{"formula": "monoclinic hafnium(IV) oxide", "case": "silicon-copper pair (Si_Hf–Cu_i), charge +2, spin 1/2, about C1 symmetry, nucleus: Hf with 7 O at 2.04 to 2.26 Å, 3.97 Å from the atom with the most spin", "xc": "r²SCAN on HSE06 geometries", "net spin within the atom's Voronoi cell [electrons]": 0.003}
{"formula": "elemental silicon", "case": "antimony-selenium pair (Sb_Si–Se_Si), charge 0, spin 1/2, about C3v symmetry, nucleus: Si with 4 Si at 2.36 Å, 4.46 Å from the atom with the most spin, mean of 3 alike", "xc": "HSE06 hybrid DFT", "remark": "probably depends on the cell's size", "net spin within the atom's Voronoi cell [electrons]": 0.002, "local s-channel spin population (PAW-sphere projection) [electrons]": 0.002}
{"formula": "gallium mononitride", "case": "manganese-vacancy pair (Mn_Ga–V_N), charge -1, spin 2, about C1 symmetry, nucleus: Mn with 3 N at 2.10 to 2.14 Å, part of the defect and with the most spin", "xc": "DD-PBE0 on HSE06 geometries", "remark": "may be spin-contaminated", "net spin within the atom's Voronoi cell [electrons]": 4.207}
{"formula": "germanium", "case": "substitutional chromium impurity, at the measured lattice, charge -1, spin 3/2, about C3v symmetry, nucleus: Ge with 3 Ge at 2.43 Å and 1 Cr at 2.45 Å, 2.45 Å from the atom with the most spin", "xc": "HSE06 hybrid DFT", "remark": "may be spin-contaminated; sensitive to the k-mesh", "net spin within the atom's Voronoi cell [electrons]": -0.019, "local s-channel spin population (PAW-sphere projection) [electrons]": -0.012, "site-projected net spin of p character (PAW sphere) [electrons]": -0.036, "d contribution to the site's PAW-sphere spin magnetisation [electrons]": 0.006}
{"formula": "zinc monoxide", "case": "silver-indium pair (Ag_Zn–In_Zn), charge +1, spin 1/2, about C1 symmetry, nucleus: Zn with 4 O at 1.95 to 1.99 Å, 3.05 Å from the atom with the most spin", "xc": "r²SCAN on HSE06 geometries", "net spin within the atom's Voronoi cell [electrons]": 0.008}
{"formula": "4H-carborundum", "case": "boron-gallium pair (B_C–Ga_Si), 4H polytype, charge -1, spin 1/2, on the hexagonal site of Si and the quasi-cubic site of C, about Cs symmetry, nucleus: C with 3 Si at 1.85 Å and 1 Ga at 1.98 Å, 3.31 Å from the atom with the most spin", "xc": "r²SCAN on HSE06 geometries", "net spin within the atom's Voronoi cell [electrons]": 0.036}
{"formula": "ordered Hf0.5Zr0.5O2", "sg": "Pc", "case": "silicon-silicon pair (Si_Hf–Si_Hf), polar orthorhombic phase, Hf and Zr in alternate (001) planes, charge -1, spin 1/2, about C1 symmetry, nucleus: Hf with 7 O at 2.04 to 2.33 Å, 3.53 Å from the atom with the most spin", "xc": "r²SCAN on HSE06 geometries", "remark": "this charge is never the stable one", "net spin within the atom's Voronoi cell [electrons]": 0.010}
{"formula": "rutile tin(IV) oxide", "sg": "P4_2/mnm", "case": "aluminum-tantalum pair (Al_Sn–Ta_Sn), charge +1, spin 1/2, about Cs symmetry, nucleus: Sn with 6 O at 2.03 to 2.25 Å, 2.25 Å from the atom with the most spin", "xc": "HSE06 hybrid DFT", "net spin within the atom's Voronoi cell [electrons]": -0.006, "local s-channel spin population (PAW-sphere projection) [electrons]": -0.002, "site-projected net spin of p character (PAW sphere) [electrons]": -0.005, "d contribution to the site's PAW-sphere spin magnetisation [electrons]": -0.003}
{"formula": "theta-aluminum(III) oxide", "case": "gallium-vacancy pair (Ga_Al–V_O), charge +1, spin 1/2, on the Al site with 4 O at a mean 1.77 Å and the O site with 3 Al at a mean 1.83 Å, about Cs symmetry, nucleus: O with 4 Al at 1.85 to 2.00 Å, 4.05 Å from the atom with the most spin", "xc": "r²SCAN on HSE06 geometries", "remark": "this charge is never the stable one", "net spin within the atom's Voronoi cell [electrons]": 0.018}
{"formula": "gallium monophosphide", "case": "titanium atom occupying a gallium lattice site, charge -1, spin 1, about Td symmetry, nucleus: Ga with 4 P at 2.33 to 2.37 Å, 3.87 Å from the atom with the most spin, mean of 12 alike", "xc": "DD-PBE0 on HSE06 geometries", "net spin within the atom's Voronoi cell [electrons]": 0.014}
{"formula": "zinc-blende InP", "sg": "F-43m", "case": "O on P's site next to O on P's site, charge +1, spin 1/2, about Cs symmetry, nucleus: P with 4 In at 2.55 to 2.62 Å, 2.62 Å from the atom with the most spin, mean of 2 alike", "xc": "HSE06 hybrid DFT", "remark": "this charge is never the stable one", "net spin within the atom's Voronoi cell [electrons]": 0.111, "local s-channel spin population (PAW-sphere projection) [electrons]": 0.009, "site-projected net spin of p character (PAW sphere) [electrons]": 0.057}
{"formula": "hafnium(IV) silicate", "sg": "I4_1/amd", "case": "scandium atom occupying a hafnium lattice site, charge +1, spin 1, about C1 symmetry, nucleus: Hf with 8 O at 2.06 to 2.28 Å, 4.07 Å from the atom with the most spin", "xc": "PBEsol on HSE06 geometries", "remark": "a lower, rearranged state exists", "net spin within the atom's Voronoi cell [electrons]": -0.009}
{"formula": "cubic diamond (carbon)", "case": "substitutional lithium impurity, charge -1, spin 1, about Cs symmetry, nucleus: C with 3 C at 1.47 to 1.50 Å and 1 Li at 1.71 Å, 2.84 Å from the atom with the most spin", "xc": "r²SCAN on HSE06 geometries", "net spin within the atom's Voronoi cell [electrons]": 0.230}
{"formula": "sinoite (disilicon dinitride oxide)", "case": "fluorine-phosphorus pair (F_O–P_Si), charge +1, spin 1/2, about C1 symmetry, nucleus: P with 3 N at 1.64 to 1.65 Å, part of the defect and with the most spin", "xc": "PBEsol on HSE06 geometries", "net spin within the atom's Voronoi cell [electrons]": 0.500}
{"formula": "gallium monoarsenide", "case": "vanadium atom occupying a gallium lattice site, charge 0, spin 1, about Td symmetry, nucleus: Ga with 4 As at 2.45 to 2.46 Å, 4.02 Å from the atom with the most spin, mean of 12 alike", "xc": "DD-PBE0 on HSE06 geometries", "net spin within the atom's Voronoi cell [electrons]": 0.006}
{"formula": "β-trisilicon tetranitride", "case": "mercury atom occupying a silicon lattice site, charge +1, spin 3/2, about C1 symmetry, nucleus: Si with 4 N at 1.71 to 1.74 Å, 1.74 Å from the atom with the most spin, the lower in isotropic coupling's size of 2 such", "xc": "DD-PBE0 on HSE06 geometries", "remark": "the ground state is unsure", "net spin within the atom's Voronoi cell [electrons]": 0.005}
{"formula": "A-lanthanum sesquioxide", "case": "vacancy-hydrogen pair (V_O–H_i), charge -3, spin 1, on the O site with 4 La at a mean 2.39 Å, about C3v symmetry, nucleus: La with 7 O at 2.34 to 2.76 Å, 4.02 Å from the atom with the most spin, mean of 6 alike", "xc": "DD-PBE0 on HSE06 geometries", "remark": "not fully relaxed", "net spin within the atom's Voronoi cell [electrons]": 0.003}
{"formula": "zinc-blende SiGe", "sg": "F-43m", "case": "vanadium (V, which isn't a vacancy) on Si's site, an ordered alloy, charge -1, spin 1, about Td symmetry, nucleus: Si with 4 Ge at 2.39 to 2.41 Å, 3.94 Å from the atom with the most spin, mean of 12 alike", "xc": "PBEsol on HSE06 geometries", "net spin within the atom's Voronoi cell [electrons]": 0.004}
{"formula": "alpha-quartz silicon(IV) oxide", "sg": "P3_221", "case": "gallium-sulfur pair (Ga_Si–S_O), charge 0, spin 1/2, about C1 symmetry, nucleus: Si with 3 O at 1.59 to 1.60 Å and 1 S at 2.12 Å, 2.12 Å from the atom with the most spin", "xc": "DD-PBE0 on HSE06 geometries", "net spin within the atom's Voronoi cell [electrons]": 0.006}
{"formula": "magnesium monoxide", "case": "tin atom occupying a magnesium lattice site, charge +1, spin 1/2, about Oh symmetry, nucleus: Sn with 6 O at 2.18 Å, part of the defect and with the most spin", "xc": "HSE06 hybrid DFT", "remark": "this charge is never the stable one", "net spin within the atom's Voronoi cell [electrons]": 0.332, "local s-channel spin population (PAW-sphere projection) [electrons]": 0.502, "site-projected net spin of p character (PAW sphere) [electrons]": -0.010, "d contribution to the site's PAW-sphere spin magnetisation [electrons]": -0.007}
{"formula": "β-gallium sesquioxide", "case": "aluminum-titanium pair (Al_Ga–Ti_Ga), charge 0, spin 1/2, on the Ga site with 6 O at a mean 2.00 Å and the Ga site with 6 O at a mean 2.00 Å, about C1 symmetry, nucleus: Ga with 4 O at 1.83 to 1.87 Å, 3.29 Å from the atom with the most spin", "xc": "DD-PBE0 on HSE06 geometries", "net spin within the atom's Voronoi cell [electrons]": 0.003}
{"formula": "ZrSiO4", "sg": "I41/amd", "case": "F on O's site next to a vacancy of O, charge 0, spin 1/2, about Cs symmetry, nucleus: Zr with 6 O at 2.11 to 2.27 Å and 1 F at 2.28 Å, 3.07 Å from the atom with the most spin", "xc": "DD-PBE0 on HSE06 geometries", "remark": "this charge is never the stable one", "net spin within the atom's Voronoi cell [electrons]": 0.234}
{"formula": "aluminium nitride", "case": "silicon-nitrogen pair (Si_Al–N_i), charge +1, spin 1/2, about Cs symmetry, nucleus: Al with 5 N at 1.90 to 2.17 Å, 2.17 Å from the atom with the most spin", "xc": "r²SCAN on HSE06 geometries", "net spin within the atom's Voronoi cell [electrons]": -0.003}